First-principles data

| formula | case | method | remark | result |
|---|---|---|---|---|
| gaseous InH3⁺ | doublet, in loosely held pieces, cation of: indium trihydride | ωB97X-D3(BJ) | - | Hirshfeld charge of the indium atom 0.90 e; lowest net atomic charge on H from Hirshfeld population analysis -0.02 e; most positive hydrogen Hirshfeld atomic charge 0.15 e; Hirshfeld spin on In 0.17; lowest Hirshfeld atomic spin density among the H atoms 0.02; highest H Hirshfeld spin population 0.79 |
| the gas-phase ion-pair formation e⁻ + GeCl2(NH2)2 → GeCl2(NH2)⁺ + NH2⁻ + e⁻ | - | ωB97M-V//ωB97X-D3(BJ) | not checked against measurements | thermodynamic threshold (T = 0 K) 10.61 eV |